tetragonal NaRb₂TeF in P4/mmm by DFT-PBEsol => B0 23 GPa